ωB97M-V/SMD//B3LYP-D4 with no outer waters gives the [Fe(C6H5O7)(OH)(H2O)2]²⁻ dianion in the aqueous phase (octahedral, quintet, ligand bound by 1 alcohol OH and 2 carboxyl O, protonated at coordinated alcohol O; ligand, in any protonation state: citrate) a HOMO energy of -7.731 eV, a LUMO level (possibly a diffuse orbital) of 0.775 eV, a solvation energy ΔE_solv in implicit solvent of -843.6 kJ/mol and a dipole moment relative to the centre of mass of 12.27 D.
ωB97M-V/SMD//B3LYP-D4 with no outer waters predicts that [Bi(C2H3O2)(OH)(H2O)4]+ in water (pentagonal pyramidal, singlet, ligand bound by 1 carboxyl O; ligand, in any protonation state: acetate) has a HOMO energy of -10.430 eV, a LUMO level (possibly a diffuse orbital) of 0.617 eV, a solvation energy ΔE_solv in implicit solvent of -358.5 kJ/mol and a dipole moment relative to the centre of mass of 10.03 D.
ωB97M-V/SMD//B3LYP-D4 with no outer waters predicts that [Zr(C10H14N2O8)(H2O)2]²⁺ in aqueous solution (dodecahedral, singlet, ligand bound by 2 amine N and 4 carboxyl O, protonated at carboxyl O ×2; ligand, in any protonation state: ethylenediaminetetraacetate) has a HOMO energy of -10.739 eV, a LUMO level (possibly a diffuse orbital) of 0.152 eV, a solvation energy ΔE_solv in implicit solvent of -909.5 kJ/mol and a dipole moment relative to the centre of mass of 20.97 D.
ωB97M-V/SMD//B3LYP-D4 with no outer waters gives Ni(NH3)5(H2O)³⁺ (aq) (octahedral, doublet) a HOMO energy of -10.741 eV, a LUMO level (possibly a diffuse orbital) of -2.114 eV, a solvation energy ΔE_solv in implicit solvent of -1860.3 kJ/mol and a dipole moment relative to the centre of mass of 1.91 D.
ωB97M-V/SMD//B3LYP-D4 with no outer waters predicts that [WOF(OH)3]- (solvent: water) (distorted trigonal bipyramidal, doublet) has a HOMO energy of -7.411 eV, a LUMO level (possibly a diffuse orbital) of 0.856 eV, a solvation energy ΔE_solv in implicit solvent of -287.2 kJ/mol and a dipole moment relative to the centre of mass of 6.27 D.
ωB97M-V/SMD//B3LYP-D4 with no outer waters gives [Ge(C2H5NO2)(OH)(H2O)]+ in water (trigonal pyramidal, singlet, ligand bound by 1 carboxyl O, protonated at amine N; ligand, in any protonation state: glycinate) a HOMO energy of -9.562 eV, a LUMO level (possibly a diffuse orbital) of 0.904 eV, a solvation energy ΔE_solv in implicit solvent of -336.6 kJ/mol and a dipole moment relative to the centre of mass of 13.37 D.
ωB97M-V/SMD//B3LYP-D4 with no outer waters gives [Sr(C3H3O4)(H2O)6]+ in water (dodecahedral, singlet, ligand bound by 2 carboxyl O, protonated at carboxyl O; ligand, in any protonation state: malonate) a HOMO energy of -10.263 eV, a LUMO level (possibly a diffuse orbital) of 0.312 eV, a solvation energy ΔE_solv in implicit solvent of -400.2 kJ/mol and a dipole moment relative to the centre of mass of 21.80 D.
ωB97M-V/SMD//B3LYP-D4 with no outer waters predicts that [Ce(C6H6O7)(H2O)5]²⁺ in aqueous solution (square antiprismatic, singlet, ligand bound by 1 alcohol O and 2 carboxyl O, protonated at carboxyl O ×2; ligand, in any protonation state: citrate) has a HOMO energy of -10.187 eV, a LUMO level (possibly a diffuse orbital) of -2.112 eV, a solvation energy ΔE_solv in implicit solvent of -971.5 kJ/mol and a dipole moment relative to the centre of mass of 22.55 D.
ωB97M-V/SMD//B3LYP-D4 with no outer waters gives the neutral complex [Sb(H3SiO4)(OH)2] in water (trigonal pyramidal, singlet, ligand bound by 1 O, protonated at O ×3; ligand, in any protonation state: silicate) a HOMO energy of -10.394 eV, a LUMO level (possibly a diffuse orbital) of 0.668 eV, a solvation energy ΔE_solv in implicit solvent of -142.5 kJ/mol and a dipole moment of 11.89 D.
ωB97M-V/SMD//B3LYP-D4 with no outer waters predicts that aqueous [Hf(C6H5O)(OH)3(H2O)2] (distorted octahedral, singlet, ligand bound by 1 phenolic O; ligand, in any protonation state: phenolate) has a HOMO energy of -8.384 eV, a LUMO level (possibly a diffuse orbital) of 0.668 eV, a solvation energy ΔE_solv in implicit solvent of -183.0 kJ/mol and a dipole moment of 14.00 D.
ωB97M-V/SMD//B3LYP-D4 with no outer waters predicts that aqueous [AsO(C2H3O2)2(OH)2]⁻ (trigonal bipyramidal, singlet, ligand bound by 2 carboxyl O; ligand, in any protonation state: acetate) has a HOMO energy of -10.293 eV, a LUMO level (possibly a diffuse orbital) of 0.781 eV, a solvation energy ΔE_solv in implicit solvent of -265.1 kJ/mol and a dipole moment relative to the centre of mass of 2.66 D.
ωB97M-V/SMD//B3LYP-D4 with no outer waters predicts that [Ce(H2PO2)(H2O)7]²⁺ in aqueous solution (dodecahedral, doublet, ligand bound by 1 O; ligand, in any protonation state: hypophosphite) has a HOMO energy of -9.164 eV, a LUMO level (possibly a diffuse orbital) of 0.275 eV, a solvation energy ΔE_solv in implicit solvent of -947.9 kJ/mol and a dipole moment relative to the centre of mass of 16.01 D.
ωB97M-V/SMD//B3LYP-D4 with no outer waters predicts that aqueous [Bi(HSO4)(H2O)7]²⁺ (dodecahedral, singlet, ligand bound by 1 sulfuryl O, protonated at sulfuryl O; ligand, in any protonation state: sulfate) has a HOMO energy of -10.764 eV, a LUMO level (possibly a diffuse orbital) of 0.371 eV, a solvation energy ΔE_solv in implicit solvent of -1155.4 kJ/mol and a dipole moment relative to the centre of mass of 27.28 D.
ωB97M-V/SMD//B3LYP-D4 with no outer waters gives the neutral complex [Sr(H3SiO4)(OH)(H2O)6] in water (distorted dodecahedral, singlet, ligand bound by 1 OH, protonated at O ×2 and coordinated O; ligand, in any protonation state: silicate) a HOMO energy of -9.854 eV, a LUMO level (possibly a diffuse orbital) of 0.360 eV, a solvation energy ΔE_solv in implicit solvent of -350.1 kJ/mol and a dipole moment of 30.50 D.
ωB97M-V/SMD//B3LYP-D4 with no outer waters gives [Sc(C2H4NO2)2(H2O)3]+ in water (capped octahedral, singlet, ligand bound by 2 amine N and 2 carboxyl O; ligand, in any protonation state: glycinate) a HOMO energy of -10.252 eV, a LUMO level (possibly a diffuse orbital) of 0.456 eV, a solvation energy ΔE_solv in implicit solvent of -482.1 kJ/mol and a dipole moment relative to the centre of mass of 23.41 D.
ωB97M-V/SMD//B3LYP-D4 with no outer waters predicts that the neutral complex [WO(C2H3O2)(OH)2(H2O)2] in water (distorted octahedral, doublet, ligand bound by 1 carboxyl O; ligand, in any protonation state: acetate) has a HOMO energy of -8.029 eV, a LUMO level (possibly a diffuse orbital) of 0.608 eV, a solvation energy ΔE_solv in implicit solvent of -158.4 kJ/mol and a dipole moment of 11.22 D.
ωB97M-V/SMD//B3LYP-D4 with no outer waters predicts that [Cd(HSO4)(H2O)5]+ in water (octahedral, singlet, ligand bound by 1 sulfuryl O, protonated at sulfuryl O; ligand, in any protonation state: sulfate) has a HOMO energy of -10.701 eV, a LUMO level (possibly a diffuse orbital) of 0.212 eV, a solvation energy ΔE_solv in implicit solvent of -523.0 kJ/mol and a dipole moment relative to the centre of mass of 26.51 D.
ωB97M-V/SMD//B3LYP-D4 with no outer waters predicts that the [Sn(C6H4O2)2]²⁻ dianion in the aqueous phase (distorted seesaw, singlet, ligand bound by 4 phenolic O; ligand, in any protonation state: catecholate) has a HOMO energy of -7.028 eV, a LUMO level (possibly a diffuse orbital) of 1.058 eV, a solvation energy ΔE_solv in implicit solvent of -706.5 kJ/mol and a dipole moment relative to the centre of mass of 0.29 D.
ωB97M-V/SMD//B3LYP-D4 with no outer waters predicts that [Cr(C2H5O7P2)(OH)(H2O)3]- (solvent: water) (octahedral, quartet, ligand bound by 2 phosphoryl O, protonated at alcohol O and phosphoryl O; ligand, in any protonation state: 1-hydroxyethane-1,1-diphosphonate) has a HOMO energy of -9.651 eV, a LUMO level (possibly a diffuse orbital) of 0.563 eV, a solvation energy ΔE_solv in implicit solvent of -508.6 kJ/mol and a dipole moment relative to the centre of mass of 27.41 D.
ωB97M-V/SMD//B3LYP-D4 with no outer waters predicts that aqueous [Cd(C3H3O4)(H2O)5]⁺ (octahedral, singlet, ligand bound by 1 carboxyl O, protonated at carboxyl O; ligand, in any protonation state: malonate) has a HOMO energy of -10.371 eV, a LUMO level (possibly a diffuse orbital) of 0.309 eV, a solvation energy ΔE_solv in implicit solvent of -433.1 kJ/mol and a dipole moment relative to the centre of mass of 25.15 D.
ωB97M-V/SMD//B3LYP-D4 with no outer waters gives the neutral complex [Zr(C7H5O3)(OH)3(H2O)2] in water (distorted octahedral, singlet, ligand bound by 1 carboxyl O, protonated at phenolic O; ligand, in any protonation state: salicylate) a HOMO energy of -8.713 eV, a LUMO level (possibly a diffuse orbital) of 0.492 eV, a solvation energy ΔE_solv in implicit solvent of -144.2 kJ/mol and a dipole moment of 8.78 D.